Q: What does DFT-r2SCAN give for the (110) face of In3Mg5 [#69] (In3Mg5 termination above In3Mg5)?
A: The outer atoms move out from slab middle (Mg) is 0.01 Å.

Q: What does DFT-r2SCAN give for the (010) surface of Ag2FeGeSe4 [Pmn21] (ending in Ag2Se2 over FeGeSe)?
A: The outer atoms move out from slab middle (Se) is 0.15 Å and the outer atoms move out from slab middle (Ag) is -0.64 Å.

Q: What does r²SCAN+U give for the (10-1) surface of Ca2NiWO6 [P21/c] (ending in O over O)?
A: The outer atoms move out from slab middle (O) is -0.04 Å.

Task: estimate the DFT-r2SCAN result for the (110) face of Ga2GeS [#122] (Ga2GeS termination above Ga2GeS).
Answer: outer atoms move out from slab middle (Ga) -0.42 Å, outer atoms move out from slab middle (Ge) 0.50 Å and outer atoms move out from slab middle (S) -0.05 Å

Q: What does DFT-r2SCAN give for the (110) surface of UNi4Sn [F-43m] (ending in half a plane of Ni over UNi2Sn)?
A: The outer atoms move out from slab middle (Ni) is -0.54 Å.

Task: estimate the DFT-r2SCAN result for the (110) face of MnAgS2 [#12] (S termination above AgMn).
Answer: outer atoms move out from slab middle (S) 0.07 Å

Task: estimate the DFT-r2SCAN result for the (01-1) face of RuBi6O12 [#2] (Bi termination above O and O).
Answer: outer atoms move out from slab middle (Bi) -0.16 Å

Task: estimate the DFT-r2SCAN result for the (010) face of copper sulphate [#62] (a half layer of Cu termination above O).
Answer: outer atoms move out from slab middle (Cu) -1.00 Å

Task: estimate the DFT-r2SCAN result for the (021) face of Rh5RuY6 [#65] (a half layer of Rh termination above Y, Rh, Y, Rh, Y and Ru).
Answer: outer atoms move out from slab middle (Rh) -0.52 Å

Q: What does DFT-r2SCAN give for the (001) face of Cs2RbFeC6N6 [#14] (N (out of CsN) termination above Cs (out of CsN) and C)?
A: The outer atoms move out from slab middle (N) is 0.01 Å.

Task: estimate the DFT-r2SCAN result for the (010) surface of GdNiIn2 [Cmcm] (ending in Gd over 2 In).
Answer: outer atoms move out from slab middle (Gd) -0.29 Å

Task: estimate the r²SCAN+U result for the (10-12) face of VCaSrF6 [#163] (2 F termination above F).
Answer: outer atoms move out from slab middle (F) -0.07 Å

Task: estimate the r²SCAN+rVV10 result for the (10-10) face of BaLiSb [#194] (a half layer of Ba termination above LiSb).
Answer: outer atoms move out from slab middle (Ba) -0.74 Å

Task: estimate the DFT-r2SCAN result for the (1-11) face of Zr3As4O20 [#2] (O termination above 2 O (out of 3 O), O (out of 3 O) and As).
Answer: outer atoms move out from slab middle (O) -1.22 Å

Task: estimate the DFT-r2SCAN result for the (100) surface of Ta3GeN [Cmcm] (ending in Ta3GeN over Ta3GeN).
Answer: outer atoms move out from slab middle (N) -0.18 Å and outer atoms move out from slab middle (Ge) 0.32 Å

Task: estimate the DFT-r2SCAN result for the (001) face of Ba2Ge [#62] (Ba termination above Ge).
Answer: outer atoms move out from slab middle (Ba) -0.02 Å

Task: estimate the r²SCAN+rVV10 result for the (20-1) face of Ge2SiAs3 [#12] (As termination above As and As).
Answer: outer atoms move out from slab middle (As) -0.01 Å

Task: estimate the DFT-r2SCAN result for the (10-1) surface of Cs2NaCo(CN)6 [P21/c] (ending in N over N, C and C).
Answer: outer atoms move out from slab middle (N) -0.16 Å

Q: What does DFT-r2SCAN give for the (001) face of AuPr2P3 [#62] (PrP termination above Au)?
A: The outer atoms move out from slab middle (P) is 0.07 Å and the outer atoms move out from slab middle (Pr) is -0.26 Å.

Task: estimate the DFT-r2SCAN result for the (0001) face of MgSiTeO6 [#163] (a half layer of Mg termination above 3 O).
Answer: outer atoms move out from slab middle (Mg) -0.69 Å

Task: estimate the DFT-r2SCAN result for the (101) face of CoFe3 [#139] (a half layer of Fe termination above Fe, Fe and Co).
Answer: outer atoms move out from slab middle (Fe) -0.17 Å

Q: What does DFT-r2SCAN give for the (100) surface of La3BCCl3 [P21/m] (ending in Cl over Cl and La)?
A: The outer atoms move out from slab middle (Cl) is -0.01 Å.

Q: What does DFT-r2SCAN give for the (111) face of L12 Co3Ta [#221] (Co3Ta termination above Co3Ta)?
A: The outer atoms move out from slab middle (Ta) is -0.06 Å and the outer atoms move out from slab middle (Co) is -0.03 Å.

Q: What does DFT-r2SCAN give for the (110) surface of MgPdAgGa [F-43m] (ending in MgPdAgGa over MgPdAgGa)?
A: The outer atoms move out from slab middle (Mg) is 0.15 Å, the outer atoms move out from slab middle (Pd) is -0.20 Å, the outer atoms move out from slab middle (Ag) is 0.08 Å and the outer atoms move out from slab middle (Ga) is 0.02 Å.